Formula  Space group  Theory  Maximum local magnetic moment [Bohr magnetons]  Magnetization [T]  Absolute value of the spin polarization at EF [%]  Energy advantage of parallel spin alignment over the best alternative arrangement [meV per magnetic atom]
TiVAs2  No. 164  DFT-r2SCAN  1.85  0.00  0.0  -115
Ca2VO3I  P21/m  DFT-r2SCAN  1.38  0.00  0.0  -5.1